Computed values

When FeCo3PtNi3 (space group Pmm2) (+2.4% uniaxial strain along [010]) is calculated with EAM (force field), the energy difference ΔE with respect to the unstrained lattice is 4.885 meV/atom and the axial stress under uniaxial loading (tensile positive) is 5.685 GPa. We ran PBE+D3(BJ) on In3GaSe3S (space group P3m1) (+2.4% uniaxial strain along [11-20], other dimensions held) and found that its energy difference ΔE with respect to the unstrained lattice is 3.313 meV/atom and its axial stress under uniaxial loading (tensile positive) is 1.624 GPa. We ran PBE on Na2LiF3 (space group P-3m1) (-1% biaxial strain in the (0001) plane) and found that its energy difference ΔE with respect to the unstrained lattice is 1.081 meV/atom and its mean biaxial stress (tension positive) is -1.096 GPa. We ran SevenNet-l3i5 (machine-learned potential) on Mn3NiN (space group Pm-3m) (+1.5% uniaxial strain along [001]) and found that its energy difference ΔE with respect to the unstrained lattice is 0.633 meV/atom and its axial stress under uniaxial loading (tensile positive) is 1.006 GPa. We ran GFN1-xTB (tight binding) on GeSi2 (space group C2/m) (-4.5% biaxial strain in the (001) plane) and found that its energy difference ΔE with respect to the unstrained lattice is 52.92 meV/atom and its mean biaxial stress (tension positive) is -8.660 GPa. We ran GFN1-xTB (tight binding) on a 2D sheet of ordered TiS1.5Se0.5 (-2% uniaxial strain along a shortest lattice vector) and found that its energy difference ΔE with respect to the unstrained lattice is 2.177 meV/atom and its 2D uniaxial stress σ (positive in tension) is -0.981 N/m. We ran MACE-MPA-0 (machine-learned potential) on GaAlO3 (space group R-3) (-3% uniaxial strain along [11-20], other dimensions held) and found that its energy difference ΔE with respect to the unstrained lattice is 11.04 meV/atom and its axial stress under uniaxial loading (tensile positive) is -12.89 GPa. We ran MACE-MPA-0 (machine-learned potential) on c-BP (-3% biaxial strain in the (001) plane) and found that its energy difference ΔE with respect to the unstrained lattice is 13.99 meV/atom and its mean biaxial stress (tension positive) is -6.692 GPa. When Al3BN4 (space group P-43m) (+2.4% biaxial strain in the (001) plane) is calculated with PET-OMat-S (machine-learned potential), the energy difference ΔE with respect to the unstrained lattice is 12.05 meV/atom and the mean biaxial stress (tension positive) is 8.077 GPa. When LaZnPO (space group P4/nmm) (+0.5% biaxial strain in the (100) plane) is calculated with PET-OMAD-S (machine-learned potential), the energy difference ΔE with respect to the unstrained lattice is 0.292 meV/atom and the mean biaxial stress (tension positive) is 0.531 GPa. We ran SevenNet-l3i5 (machine-learned potential) on BaMnSb2 (space group I4/mmm) (+1% uniaxial strain along [110]) and found that its energy difference ΔE with respect to the unstrained lattice is 0.418 meV/atom and its axial stress under uniaxial loading (tensile positive) is 0.436 GPa. When Si2GeSn (space group P-4m2) (-1% biaxial strain in the (001) plane) is calculated with LDA, the energy difference ΔE with respect to the unstrained lattice is 1.932 meV/atom and the mean biaxial stress (tension positive) is -1.316 GPa. We ran SevenNet-0 (machine-learned potential) on BaSrZr2O6 (space group P4/mmm) (-3% biaxial strain in the (001) plane) and found that its energy difference ΔE with respect to the unstrained lattice is 31.38 meV/atom and its mean biaxial stress (tension positive) is -11.78 GPa. We ran PBE on Pb2OFCl (space group Cmme) (+0.8% biaxial strain in the (001) plane) and found that its energy difference ΔE with respect to the unstrained lattice is 0.460 meV/atom and its mean biaxial stress (tension positive) is 0.525 GPa. When Tl2SnTe3 (space group C2/m) (+1.2% biaxial strain in the (001) plane) is calculated with rev-vdW-DF2, the energy difference ΔE with respect to the unstrained lattice is 1.320 meV/atom and the mean biaxial stress (tension positive) is 0.499 GPa. When 2H-SiC (space group P63mc) (-1.2% biaxial strain in the (10-10) plane) is calculated with MEAM (force field), the energy difference ΔE with respect to the unstrained lattice is 4.957 meV/atom and the mean biaxial stress (tension positive) is -6.480 GPa. When Bi2O2Se (space group I4/mmm) (+1.6% biaxial strain in the (110) plane) is calculated with PBEsol+D3 (remark: doubtful: it includes the strain energy of another functional's geometry), the energy difference ΔE with respect to the unstrained lattice is 9.366 meV/atom. We ran PET-OMat-S (machine-learned potential) on a 2D sheet of ordered WS0.5Se1.5 (+1% biaxial strain in its plane) and found that its energy difference ΔE with respect to the unstrained lattice is 2.423 meV/atom and its mean normal membrane stress (tension positive) is 1.179 N/m. We ran rigid-ion Morse (force field) on MgZn5O6 (space group C222) (-1.5% uniaxial strain along [001]) and found that its energy difference ΔE with respect to the unstrained lattice is 0.323 meV/atom and its axial stress under uniaxial loading (tensile positive) is -0.559 GPa. When Zn2SnSiO6 (space group R3) (+2.4% biaxial strain in the (0001) plane) is calculated with rigid-ion Morse (force field), the energy difference ΔE with respect to the unstrained lattice is 14.79 meV/atom and the mean biaxial stress (tension positive) is 9.323 GPa. We ran rigid-ion Morse (force field) on cubic perovskite SrTiO3 (+1.6% biaxial strain in the (001) plane, other dimensions held) and found that its energy difference ΔE with respect to the unstrained lattice is 6.939 meV/atom and its mean biaxial stress (tension positive) is 5.507 GPa. We ran PBE+D3 on In3GaSbAs3 (space group Pm) (-0.75% biaxial strain in the (001) plane) and found that its energy difference ΔE with respect to the unstrained lattice is 0.987 meV/atom and its mean biaxial stress (tension positive) is -0.750 GPa. When InGa5P5As (space group P3m1) (+1% uniaxial strain along [0001]) is calculated with GFN1-xTB (tight binding), the energy difference ΔE with respect to the unstrained lattice is 0.847 meV/atom and the axial stress under uniaxial loading (tensile positive) is 1.167 GPa. When zinc-blende GaSb (space group F-43m) (+2% uniaxial strain along [001]) is calculated with PBE, the energy difference ΔE with respect to the unstrained lattice is 1.865 meV/atom and the axial stress under uniaxial loading (tensile positive) is 1.107 GPa. When CrSb2 (space group Fdd2) (-1.5% biaxial strain in the (010) plane) is calculated with PET-OMat-S (machine-learned potential), the energy difference ΔE with respect to the unstrained lattice is 3.778 meV/atom and the mean biaxial stress (tension positive) is -1.596 GPa. When anatase-type ZrO2 (+3% biaxial strain in the (001) plane) is calculated with SCAN, the energy difference ΔE with respect to the unstrained lattice is 21.07 meV/atom and the mean biaxial stress (tension positive) is 7.997 GPa. When a 2D sheet of Hf2Zr2Se4Te3S (+2% uniaxial strain along a shortest lattice vector) is calculated with PBEsol, the energy difference ΔE with respect to the unstrained lattice is 2.800 meV/atom and the 2D uniaxial stress σ (positive in tension) is 1.107 N/m. When Ti2IrNiSi2 (space group P21/m) (-0.75% uniaxial strain along [001]) is calculated with PET-OMat-S (machine-learned potential), the energy difference ΔE with respect to the unstrained lattice is 0.568 meV/atom and the axial stress under uniaxial loading (tensile positive) is -1.692 GPa. We ran PBEsol on ordered Ga0.5Al0.5N (space group P3m1) (+1% uniaxial strain along [1-100]) and found that its energy difference ΔE with respect to the unstrained lattice is 0.997 meV/atom and its axial stress under uniaxial loading (tensile positive) is 3.041 GPa. We ran PBE+D3(BJ) on SnPt2Se6 (space group P-3m1) (-2.4% uniaxial strain along [1-100]) and found that its energy difference ΔE with respect to the unstrained lattice is 3.846 meV/atom and its axial stress under uniaxial loading (tensile positive) is -2.371 GPa. When BaAlGeH (space group P3m1) (-2.25% uniaxial strain along [0001], other dimensions held) is calculated with CHGNet 0.3.0 (machine-learned potential), the energy difference ΔE with respect to the unstrained lattice is 1.426 meV/atom and the axial stress under uniaxial loading (tensile positive) is -0.933 GPa. We ran Stillinger-Weber (force field) on 10H-ZnS (-0.8% biaxial strain in the (10-10) plane) and found that its energy difference ΔE with respect to the unstrained lattice is 0.799 meV/atom and its mean biaxial stress (tension positive) is -0.843 GPa.